DFT results

PBEsol+DMFT run on hexagonal Ru2IrCo in P-6m2, hexagonal finished: largest lasting magnetic moment of any d shell in the paramagnetic regime = 0.503 Bohr magnetons, maximum instantaneous local moment of a d shell = 1.581 Bohr magnetons
PBEsol+DMFT run on PrCrO4 in I41/amd, (100) surface, 10.8 Å film finished: largest lasting magnetic moment of any d shell in the paramagnetic regime = 1.748 Bohr magnetons, maximum instantaneous local moment of a d shell = 2.205 Bohr magnetons
PBEsol+DMFT run on orthorhombic BaSr2RhO5(100) surface in Immm, orthorhombic, 7.6 Å thin film finished: largest lasting magnetic moment of any d shell in the paramagnetic regime = 0.813 Bohr magnetons, maximum instantaneous local moment of a d shell = 1.414 Bohr magnetons
PBEsol+DMFT run on tetragonal Sc2TiMnSi2 in P-4m2, tetragonal, neutral Mn self-interstitial, supercell of 24 atoms finished: largest lasting magnetic moment of any d shell in the paramagnetic regime = 0.812 Bohr magnetons, maximum instantaneous local moment of a d shell = 2.168 Bohr magnetons
PBEsol+DMFT run on trigonal Ti2W5C3N4 in P3m1, trigonal, O substitutional on N (site 3 of 4), x_O = 25% finished: largest lasting magnetic moment of any d shell in the paramagnetic regime = 0.109 Bohr magnetons, maximum instantaneous local moment of a d shell = 1.528 Bohr magnetons
PBEsol+DMFT run on hexagonal LaIr3Ni2 in P6/mmm, hexagonal, Fe substitutional on Ni, substituted fraction x = 1/12 finished: largest lasting magnetic moment of any d shell in the paramagnetic regime = 2.002 Bohr magnetons, maximum instantaneous local moment of a d shell = 2.462 Bohr magnetons
PBEsol+DMFT run on hexagonal VGaO3 in P63/mmc, hexagonal finished: largest lasting magnetic moment of any d shell in the paramagnetic regime = 1.968 Bohr magnetons, maximum instantaneous local moment of a d shell = 2.140 Bohr magnetons
PBEsol+DMFT run on tetragonal VPd6Sb in P4/mmm, tetragonal, neutral antisite Sb on the vanadium sublattice, supercell of 32 atoms finished: largest lasting magnetic moment of any d shell in the paramagnetic regime = 2.228 Bohr magnetons, maximum instantaneous local moment of a d shell = 2.685 Bohr magnetons
PBEsol+DMFT run on Fe3Ge in Pm-3m, Be substituting for Ge, 1 in 8 finished: largest lasting magnetic moment of any d shell in the paramagnetic regime = 1.546 Bohr magnetons, maximum instantaneous local moment of a d shell = 2.194 Bohr magnetons
PBEsol+DMFT run on La2PdPtGe2N2 in P-4m2 finished: largest lasting magnetic moment of any d shell in the paramagnetic regime = 0.028 Bohr magnetons, maximum instantaneous local moment of a d shell = 0.754 Bohr magnetons, quasi-particle mass in units of the bare band mass = 1.007
PBEsol+DMFT run on NiTa2O6 in P42/mnm, Ag substituting for Ni, 1 in 4 finished: largest lasting magnetic moment of any d shell in the paramagnetic regime = 1.862 Bohr magnetons, maximum instantaneous local moment of a d shell = 1.902 Bohr magnetons
PBEsol+DMFT run on FeRh2Pt in P4/mmm finished: largest lasting magnetic moment of any d shell in the paramagnetic regime = 2.758 Bohr magnetons, maximum instantaneous local moment of a d shell = 2.961 Bohr magnetons
PBEsol+DMFT run on Sc2Ni6Si, slab model of the (0001) surface, ~11 Å thick, indexed on the ordered crystal's axes, outermost Ni replaced by Pt finished: largest lasting magnetic moment of any d shell in the paramagnetic regime = 0.033 Bohr magnetons, maximum instantaneous local moment of a d shell = 0.998 Bohr magnetons, quasi-particle mass in units of the bare band mass = 1.117
PBEsol+DMFT run on tetragonal NiMn2Te4 in I41/amd, tetragonal finished: largest lasting magnetic moment of any d shell in the paramagnetic regime = 2.901 Bohr magnetons, maximum instantaneous local moment of a d shell = 3.176 Bohr magnetons
PBEsol+DMFT run on cubic MnCo2Ge in Fm-3m, cubic, Ag substitutional on Ge, substituted fraction x = 1/8 finished: largest lasting magnetic moment of any d shell in the paramagnetic regime = 3.456 Bohr magnetons, maximum instantaneous local moment of a d shell = 3.627 Bohr magnetons
PBEsol+DMFT run on tetragonal Ir8Cu in I4/mmm, tetragonal finished: largest lasting magnetic moment of any d shell in the paramagnetic regime = 0.013 Bohr magnetons, maximum instantaneous local moment of a d shell = 0.408 Bohr magnetons, quasi-particle mass in units of the bare band mass = 1.001